DFT results

According to r²SCAN, Ca2Ga4InZn3 (P-4m2, No. 115) has a reflectivity for light of wavelength 450 nm of 58 %, a reflectivity for light of wavelength 550 nm of 54 %, a reflectivity for light of wavelength 633 nm of 58 % and a reflectivity for light of wavelength 650 nm of 59 %.

At the r²SCAN level, W2Ga2Al7 (C2/m) shows a reflectivity for light of wavelength 450 nm of 50 %, a reflectivity for light of wavelength 550 nm of 50 %, a reflectivity for light of wavelength 633 nm of 48 % and a reflectivity for light of wavelength 650 nm of 49 %.

According to r²SCAN, GaY5Zn4 (P4/mmm, No. 123) has a reflectivity for light of wavelength 450 nm of 52 %, a reflectivity for light of wavelength 550 nm of 52 %, a reflectivity for light of wavelength 633 nm of 52 % and a reflectivity for light of wavelength 650 nm of 52 %.

According to r²SCAN, Ca3In (P6_3/mmc, No. 194) has a reflectivity for light of wavelength 450 nm of 48 %, a reflectivity for light of wavelength 550 nm of 57 %, a reflectivity for light of wavelength 633 nm of 56 % and a reflectivity for light of wavelength 650 nm of 58 %.

According to r²SCAN, IrMn3 (P4/mmm, No. 123) has a reflectivity for light of wavelength 450 nm of 49 %, a reflectivity for light of wavelength 550 nm of 54 %, a reflectivity for light of wavelength 633 nm of 55 % and a reflectivity for light of wavelength 650 nm of 54 %.

At the r²SCAN level, MgPt3Ti2 (P4/mmm, No. 123) shows a reflectivity for light of wavelength 450 nm of 49 %, a reflectivity for light of wavelength 550 nm of 56 %, a reflectivity for light of wavelength 633 nm of 62 % and a reflectivity for light of wavelength 650 nm of 62 %.

At the r²SCAN level, NiAuZn2 (P4/mmm) shows a reflectivity for light of wavelength 450 nm of 42 %, a reflectivity for light of wavelength 550 nm of 49 %, a reflectivity for light of wavelength 633 nm of 65 % and a reflectivity for light of wavelength 650 nm of 68 %.

At the r²SCAN level, Sr2Mg2Pt (C2/c) shows a reflectivity for light of wavelength 450 nm of 49 %, a reflectivity for light of wavelength 550 nm of 57 %, a reflectivity for light of wavelength 633 nm of 63 % and a reflectivity for light of wavelength 650 nm of 64 %.